Within DFT-r2SCAN, PbSn3Se4 (Cmmm) is found to have an atomic volume of 27.8 Å³/atom.
Within DFT-r2SCAN, Mg2Sb2S4BrCl (Cm) is found to have an atomic volume of 23.4 Å³/atom.